First-principles data

Task: estimate the DFT-PBE result for Sn2ZnSeTe2 (P-3m1).
Answer: density ρ 6.275 g/cm3, mean NN distance 2.976 Å, cell parameter a 4.307 Å, c lattice constant 10.49 Å and average distance from the Zn site to its 6 nearest neighbors 2.933 Å

Q: What does PET-OMAD-S (machine-learned potential) give for tetragonal Al2Sn (I4/mmm, tetragonal) (remark: doubtful: it relaxed to a cell whose proportions differ from the given one's by over 8%; without LO-TO splitting)?
A: The highest optical phonon frequency at Γ is 259 1/cm.

Q: What does DFT-PBE give for monoclinic InN6Sc5 (C2/m, monoclinic) (+1% biaxial strain in the (001) plane)?
A: The longest In–neighbour distance in the first coordination sphere is 2.356 Å and the out-of-plane strain normal to (001) is -0.652 %.

Q: What does r²SCANh give for trigonal BaGe2MgO8Sr2 (P-3m1, trigonal) (-4.5% biaxial strain in the (0001) plane, other dimensions held)?
A: The calculated Eg^dir is 5.609 eV.

Q: What does PET-OMAD-S (machine-learned potential) give for cubic Ir2MgO4 (Fd-3m, cubic) (+2% biaxial strain in the (001) plane)?
A: The cell volume per atom is 12 Å3/atom.

Task: estimate the DFT-PBEsol result for spinel manganese gallium oxide (+3% uniaxial strain along [110]).
Answer: magnetic moment per atom 0.0 μB per atom

Q: What does DFT-PBE give for trigonal Ga3Pt2 (P-3m1, trigonal)?
A: The c-axis resistivity–mean free path product is 27.20 10⁻¹⁶ Ω m².

Q: What does optB88-vdW give for trigonal Se (elemental selenium) (P3121, trigonal) (+2% uniaxial strain along [0001], other dimensions held)?
A: The energy difference ΔE with respect to the unstrained lattice is 2.690 meV/atom and the uniaxial normal stress (compression negative) is 1.612 GPa.

Task: estimate the optB88-vdW result for tetragonal Hg4PbSe5 (I4/mmm, tetragonal) (at 3 GPa).
Answer: calculated energy band gap 0.0 eV

Q: What does DFT-PBE give for rhombohedral AlCo2O6V (R3, rhombohedral) (remark: doubtful)?
A: The density ρ is 5.230 g/cm3, the mean NN distance is 1.886 Å, the cell parameter a is 4.846 Å, the c lattice constant is 13.67 Å and the average distance from the Co site to its 6 nearest neighbors is 1.998 Å.

Q: What does DFT-PBEsol give for AlN (aluminium nitride) (+0.8% biaxial strain in the (11-20) plane)?
A: The min. optical phonon freq. at Γ (imag. as negative) is 232.7 1/cm.

Task: estimate the MACE-MPA-0+D3(BJ) (machine-learned potential) result for Pb2LaTaO6 (C2/m) (remark: without LO-TO splitting).
Answer: highest optical phonon frequency at Γ 730 1/cm